Computed values

Compound  System  Theory  Mn–NH₃ distance (mean) [angstrom]  Mean Mn–O(water) bond distance [angstrom]  H-bond count with outer waters (solute as donor)  Number of hydrogen bonds accepted from outer-sphere water molecules
aqueous [Mn(NH3)4(H2O)2]²⁺  octahedral, sextet  B3LYP-D4/C-PCM with 12 explicit outer waters  2.270  2.305  6  1
dication [Mn(NH₃)₅(H₂O)]²⁺ in water  oct., spin mult. 6  B3LYP-D4/C-PCM with 12 explicit outer waters  2.286  2.330  6  1